Simulation summary

a-HfO2 (6.7 OH/nm²), reaction [C2H2N3]* + HfCp(NMe2)3 → NMe2* + [C2H2N3]Hf(C5H5)(NMe2)2* (HfCp(NMe2)3 = (cyclopentadienyl)tris(dimethylamido)hafnium) at a full inhibitor layer of 1,2,4-triazole (bound by triazole + OH* → C2H2N3* + H2O; 4.2 per nm²), less one molecule per cell,, lateral cell area: 1.19 nm²; optB88-vdW//r²SCAN+rVV10 (remark: not checked against measurements; one patch of a glass that a learned potential made); reaction energy from the separated reactants to the adsorbed products -0.92 eV
clean W(110) surface, reaction Hf(NMe2)4 → C8H23HfN4* + H* (by C-H scission; Hf(NMe2)4 = tetrakis(dimethylamido)hafnium) at a full inhibitor layer of FC6H4NH2 (bound by FC6H4NH2 → C6H5NF* + ½ H2; 2.7 per nm²), lateral cell area 1.48 nm², under 10 Pa of gas; transition-state theory on rev-vdW-DF2//r²SCAN+rVV10 (remark: not checked against measurements; a product has no bond to the surface, and might desorb; other bonds change too; with estimated vibrations); log10(r_net / s⁻¹) per site at 150 °C, competing reactions neglected 4.1; log10(r_net / s⁻¹) per site at 250 °C, competing reactions neglected 4.1; log10(r_net / s⁻¹) per site at 350 °C, competing reactions neglected 3.9
bare TiN(100), reaction [C2H3O2]* + RuCpEt(CO)2 → [C2H3O2]Ru(C5H5)Et(CO)* + CO (RuCpEt(CO)2 = dicarbonyl(cyclopentadienyl)(ethyl)ruthenium) at a full inhibitor layer of acetic acid (bound by AcOH → C2H3O2* + ½ H2; 5.6 per nm²), 1.78 nm² cell, gas at 10 Pa; transition-state theory on r²SCAN+rVV10 (remark: not checked against measurements; from a constrained structure, not a true saddle; with estimated vibrations); log10 A (s⁻¹), reaction from the adsorbed state, 250 °C 12.0; log10 of the surface reaction rate constant relative to the adsorbed state, k in s⁻¹, T = 250 °C -36.9
bare Cu(111), reaction Ru(tmm)(CO)3 → Ru(tmm)(CO)2* + CO* (Ru(tmm)(CO)3 = tricarbonyl(trimethylenemethane)ruthenium) at a full inhibitor layer of (dimethylamino)dimethyl(octyl)silane (bound by SiMe2(nOct)(NMe2) → SiC12H28N* + ½ H2; 1.3 per nm²), less one molecule per cell,, 1.48 nm² cell, gas at 10 Pa; transition-state theory on rev-vdW-DF2//r²SCAN+rVV10 (remark: not checked against measurements; with estimated vibrations); Arrhenius activation energy for reaction from the adsorbed state (250 °C) 0.50 eV; log10 of the surface reaction rate constant relative to the adsorbed state, k in s⁻¹, T = 250 °C 8.2; log10 of the back-reaction rate constant in s⁻¹ at 250 °C 3.6; log10 of the forward rate per site in s⁻¹ at 250 °C, ignoring the reverse reaction 0.5
clean Ru(0001) surface, reaction Hf(NMe2)4 → C8H23HfN4* + H* (by C-H scission; Hf(NMe2)4 = tetrakis(dimethylamido)hafnium) at a full inhibitor layer of 1-hexene (bound by BuCHCH2 → C6H11* + ½ H2; 4.4 per nm²), less one molecule per cell,, lateral cell area 1.57 nm², under 10 Pa of gas; transition-state theory on rev-vdW-DF2//r²SCAN+rVV10 (remark: not checked against measurements; assumes that the H is carried off; with estimated vibrations); log10(r_net / s⁻¹) per site at 150 °C, competing reactions neglected -10.9; log10(r_net / s⁻¹) per site at 250 °C, competing reactions neglected -10.1; log10(r_net / s⁻¹) per site at 350 °C, competing reactions neglected -9.5
amorphous SiO2 with a methylated surface, used as a model of SiOCH, having 2.8 Si-CH3 and 1.4 OH per square nanometer, (1,3-cyclohexadiene)(methylcyclopentadienyl)iridium adsorbed on a full inhibitor layer of (dimethylamino)trimethylsilane (bound by SiMe3(NMe2) + H* → SiC3H9* + C2H7N; 0.7 per nm²), lateral cell area 1.45 nm², under 10 Pa of gas; transition-state theory on optB88-vdW//r²SCAN+rVV10 (remark: not checked against measurements; one patch of a glass that a learned potential made; the slab may have a lower form; with estimated vibrations); log10 of the fractional coverage of physisorbed or chemisorbed intact molecules in equilibrium with the gas at 250 °C, not counting reactions -6.7